According to DD-PBE0, an O vacancy holding one H in amorphous In-Ga-Sn-Zn oxide (In:Ga:Sn:Zn = 2:1:1:2) (remark: a learned potential made the glass; not checked against measurements) has a SD over sites of the lowest one-hop barrier, H moving among the metal atoms, q = +1 of 0.60 eV.